Computed values

ωB97M-V//ωB97X-D3(BJ) gives gaseous SBr (name: sulfur monobromide) a S 3p share of the extra electron's orbital in the relaxed anion of 86 %, a Br 4p share of the extra electron's orbital in the relaxed anion of 13 % and a root-mean-square radius of the extra electron's orbital in the relaxed anion of 1.6 Å.

ωB97M-V//ωB97X-D3(BJ) predicts that gaseous NiS (name: nickel monosulfide) (remark: a ground state's spin is unsure) has a S 3p share of the extra electron's orbital in the relaxed anion of 72 %, a Ni 3d share of the extra electron's orbital in the relaxed anion of 23 %, a share of the extra electron's orbital in the relaxed anion that lies outside the free atoms' occupied shells of 5 % and a root-mean-square radius of the extra electron's orbital in the relaxed anion of 1.7 Å.

ωB97M-V//ωB97X-D3(BJ) predicts that gaseous SFBr (name: bromofluorosulfur) has a S 3p share of the extra electron's orbital in the relaxed anion of 81 %, a Br 4p share of the extra electron's orbital in the relaxed anion of 10 %, a F 2p share of the extra electron's orbital in the relaxed anion of 8 % and a root-mean-square radius of the extra electron's orbital in the relaxed anion of 1.6 Å.

ωB97M-V//ωB97X-D3(BJ) gives gaseous Sn(SH)3 (name: tris(sulfanyl)tin) a S 3p share of the extra electron's orbital in the relaxed anion of 42 %, a Sn 5p share of the extra electron's orbital in the relaxed anion of 30 %, a Sn 5s share of the extra electron's orbital in the relaxed anion of 23 % and a root-mean-square radius of the extra electron's orbital in the relaxed anion of 2.3 Å.

ωB97M-V//ωB97X-D3(BJ) gives gaseous Et2S2 (name: diethyl disulfide) a S 3p share of the extra electron's orbital in the relaxed anion of 92 % and a root-mean-square radius of the extra electron's orbital in the relaxed anion of 2.1 Å.

ωB97M-V//ωB97X-D3(BJ) gives gaseous TeS2 (name: tellurium disulfide) a S 3p share of the extra electron's orbital in the relaxed anion of 60 %, a Te 5p share of the extra electron's orbital in the relaxed anion of 38 % and a root-mean-square radius of the extra electron's orbital in the relaxed anion of 2.1 Å.

ωB97M-V//ωB97X-D3(BJ) gives gaseous SeS2 (name: selenium disulfide) a S 3p share of the extra electron's orbital in the relaxed anion of 67 %, a Se 4p share of the extra electron's orbital in the relaxed anion of 32 % and a root-mean-square radius of the extra electron's orbital in the relaxed anion of 1.9 Å.

ωB97M-V//ωB97X-D3(BJ) gives gaseous SO2 (name: sulfur dioxide) a S 3p share of the extra electron's orbital in the relaxed anion of 52 %, a O 2p share of the extra electron's orbital in the relaxed anion of 44 %, a share of the extra electron's orbital in the relaxed anion that lies outside the free atoms' occupied shells of 4 % and a root-mean-square radius of the extra electron's orbital in the relaxed anion of 1.6 Å.

ωB97M-V//ωB97X-D3(BJ) predicts that gaseous SH(OiPr) (name: hydrido(isopropoxo)sulfur) has a S 3p share of the extra electron's orbital in the relaxed anion of 85 %, a O 2p share of the extra electron's orbital in the relaxed anion of 10 % and a root-mean-square radius of the extra electron's orbital in the relaxed anion of 1.6 Å.

ωB97M-V//ωB97X-D3(BJ) predicts that gaseous Ge(SMe)4 (name: tetrakis(methanethiolato)germane) has a S 3p share of the extra electron's orbital in the relaxed anion of 52 %, a Ge 4s share of the extra electron's orbital in the relaxed anion of 22 %, a Ge 4p share of the extra electron's orbital in the relaxed anion of 19 % and a root-mean-square radius of the extra electron's orbital in the relaxed anion of 2.5 Å.